Computed values

formula, space group, method, E_f [eV atom⁻¹]
Ru3As2, P-3m1, SevenNet-0 (machine-learned potential), -0.1
AlKS₂, "P4̄m2, #115", r2SCAN+D3(BJ), -1.4